hydroxylated α-cristobalite SiO2(101) (4.9 OH/nm², single silanols), etch step (*O)3SiCl + HCl(g) + H2O(g) → (*O)2SiCl2 + *OH + H2O(g) (HCl breaking the Si-O back bond, with H2O as the proton's relay), supercell cross-section 1.63 nm² by r2SCAN+rVV10 (remark: charges from the smooth valence density) => Bader charge of the reacting Si atom at the transition state 3.11 e, Bader charge of the reacting Cl atom at the transition state -0.74 e